[r²SCAN+rVV10] a shorted capacitor of polar (Pca21) ZrO2 (001) between Ti-ended TiN(111) electrodes, 8 cation planes thick, rock-salt TiN strained to fit the film, abrupt single-domain model, polarization counted from cubic fluorite, with 1/2 O removed for each outermost cation at its top interface, at the top electrode (remark: this method missed its lab check; a band edge is near the Fermi level in r2SCAN+rVV10, so carriers may spill into the film; electrons in the film probably pin an interface's barrier; includes any change in the interface's bonding): change in the electron barrier on polarization switching (pointing away from the electrode minus toward it) = 0.61 eV
[LDA on r²SCAN+rVV10 geometries] ferroelectric Pca2_1 Hf₀.₅Zr₀.₅O₂(001) film sandwiched between Mo(110) electrodes under short-circuit conditions, 8 cation planes thick, ordered alloy, bcc Mo strained to fit the film, abrupt single-domain model, polarization counted from cubic fluorite, with 1/2 N added for each outermost cation at its top interface, at the top electrode (remark: the same calculation in r2SCAN+rVV10 missed its lab check; includes any change in the interface's bonding): change in the electron barrier on polarization switching (pointing away from the electrode minus toward it) = -0.27 eV